Computed values

* Al segregated at the Σ3 (112)[1-10] symmetric tilt grain boundary in fcc Ir, one solute atom per 0.72 nm²: r2SCAN meta-GGA (remark: not checked against measurements) free-surface segregation energy from a substitutional site in bulk Ir (negative if bound) (solute left where the cleavage finds it) -0.50 eV